Computed values

crystal; space group; case; functional; result
InGa₃Se₃S; P3m1, no. 156; -; PBE+D3(BJ); bulk modulus B 30 GPa
HfZr₂S₅Se; P3m1, no. 156; Br substituting for Se (Br_Se), sublattice concentration 1/4; PBE+D3(BJ); "a-axis length 3.633 Å; lattice constant c 17.42 Å; mean distance between the dopant and its 3 nearest neighbours 2.777 Å; atomic volume change ΔΩ/Ω_0 -0.040 %"